{"compound": "GeO glass (atomic ratio Ge:O = 33.3:66.7)", "system": "interstitial C atom, site average, EF − EV = 0, C reference: graphite", "method": "DFT-r2SCAN", "remark": "the same calculation in HSE06 failed its lab check; a learned potential made the glass", "defect formation enthalpy in charge state 0 [eV]": 2.28, "defect formation enthalpy in charge state -1 [eV]": 6.33}
{"compound": "HfO glass (atomic ratio Hf:O = 33.3:66.7)", "system": "substitutional S on the O site, averaged over sites, EF = E_VBM, chemical potentials from orthorhombic S₈ and molecular O₂", "method": "DFT-r2SCAN", "remark": "the same calculation in HSE06 failed its lab check; a learned potential made the glass", "defect formation enthalpy in charge state +2 [eV]": 1.09}
{"compound": "LaO glass (atomic ratio La:O = 40:60)", "system": "interstitial Ni atom, site-averaged, EF at VBM, μ_Ni from fcc Ni", "method": "DFT-r2SCAN", "remark": "the same calculation in HSE06 failed its lab check; a learned potential made the glass", "defect formation enthalpy in charge state +4 [eV]": -3.20, "defect formation enthalpy in charge state +3 [eV]": -3.12, "defect formation enthalpy in charge state +2 [eV]": -2.50, "defect formation enthalpy in charge state +1 [eV]": -0.76, "defect formation enthalpy in charge state 0 [eV]": 1.62}
{"compound": "SiO glass (atomic ratio Si:O = 33.3:66.7)", "system": "substitutional I on the O site, averaged over sites, EF = E_VBM, μ referenced to solid I2 and molecular O₂", "method": "DFT-r2SCAN", "remark": "the same calculation in HSE06 failed its lab check; a learned potential made the glass", "defect formation enthalpy in charge state +1 [eV]": 2.58}
{"compound": "SiNO glass (atomic ratio Si:N:O = 40:40:20)", "system": "substitutional C on the N site, mean of the sampled sites, Fermi energy at the valence band edge, μC from graphite, other μ from molecular N₂", "method": "DFT-r2SCAN", "remark": "the same calculation in HSE06 failed its lab check in oxides; a learned potential made the glass; a lower structure may be missing", "defect formation enthalpy in charge state +2 [eV]": 4.22, "defect formation enthalpy in charge state +1 [eV]": 3.42, "defect formation enthalpy in charge state 0 [eV]": 3.40, "defect formation enthalpy in charge state -1 [eV]": 4.95}
{"compound": "AlN glass (atomic ratio Al:N = 50:50)", "system": "substitutional Co on the Al site, EF = E_VBM, μ_Co = E(fcc Co), μ_Al = E(fcc Al), energies per atom, average over sites", "method": "DFT-r2SCAN", "remark": "the same calculation in HSE06 failed its lab check in oxides; a learned potential made the glass", "defect formation enthalpy in charge state 0 [eV]": 4.25, "defect formation enthalpy in charge state -1 [eV]": 5.27, "defect formation enthalpy in charge state -2 [eV]": 8.12}
{"compound": "amorphous HfAl2O5", "system": "Cu on Al's site, mean over sites, Fermi level at the valence band's top, against fcc Cu and fcc Al", "method": "DFT-r2SCAN", "remark": "the same calculation in HSE06 failed its lab check; a learned potential made the glass", "defect formation enthalpy in charge state +1 [eV]": 7.11, "defect formation enthalpy in charge state 0 [eV]": 7.25, "defect formation enthalpy in charge state -1 [eV]": 8.28, "defect formation enthalpy in charge state -2 [eV]": 11.28}
{"compound": "HfSiO glass (atomic ratio Hf:Si:O = 16.7:16.7:66.7)", "system": "substitutional Cr on the Hf site, averaged over sites, EF = E_VBM, chemical potentials from bcc Cr and hcp Hf", "method": "DFT-r2SCAN", "remark": "the same calculation in HSE06 failed its lab check; a learned potential made the glass", "defect formation enthalpy in charge state +2 [eV]": 4.51, "defect formation enthalpy in charge state +1 [eV]": 4.45, "defect formation enthalpy in charge state 0 [eV]": 5.27, "defect formation enthalpy in charge state -1 [eV]": 7.23, "defect formation enthalpy in charge state -2 [eV]": 11.30}
{"compound": "AlNO glass (atomic ratio Al:N:O = 42.9:14.3:42.9)", "system": "interstitial Cu atom, site-averaged, EF at VBM, μ_Cu from fcc Cu", "method": "DFT-r2SCAN", "remark": "the same calculation in HSE06 failed its lab check in oxides; a learned potential made the glass", "defect formation enthalpy in charge state +2 [eV]": -0.22, "defect formation enthalpy in charge state +1 [eV]": 0.02, "defect formation enthalpy in charge state 0 [eV]": 3.17, "defect formation enthalpy in charge state -1 [eV]": 5.99}
{"compound": "ZnSnO glass (atomic ratio Zn:Sn:O = 20:20:60)", "system": "interstitial Co atom, site-averaged, EF at VBM, μ_Co from fcc Co", "method": "DFT-r2SCAN", "remark": "the same calculation in HSE06 failed its lab check; a learned potential made the glass; only 3 of 6 sites gave a value", "defect formation enthalpy in charge state +1 [eV]": 0.05}